| compound | system | functional | remark | thermochemical threshold energy at 0 K [eV] |
|---|---|---|---|---|
| gas-phase dissociative electron attachment e⁻ + GeH3(hmds) → GeH2(hmds)⁻ + H | hmds: bis(trimethylsilyl)amido | PBE0-D3(BJ)//ωB97X-D3(BJ) | not checked against measurements | 1.47 |
| gas-phase dissociative ionization e⁻ + Cu(acac)(C2Me2) → Cu(C2Me2) + acac⁺ (rearranged) + 2 e⁻ | C2Me2: 2-butyne, acac: acetylacetonato | B2GP-PLYP-D3(BJ)//ωB97X-D3(BJ) | not checked against measurements | 13.15 |
| the gas-phase dissociative ionization e⁻ + Te(tBu)Cl → TeCl + tBu⁺ + 2 e⁻ | - | CCSD(T)//ωB97X-D3(BJ) | not checked against measurements | 8.94 |
| gas-phase dissociative ionization e⁻ + Rh(Me-amd) → Rh + Me-amd⁺ (rearranged) + 2 e⁻ | Me-amd: N,N'-dimethylacetamidinato | CCSD(T)//ωB97X-D3(BJ) | not checked against measurements; a ground state's spin is unsure; spin-contaminated; an atom's spin-orbit lowering may be too small | 11.27 |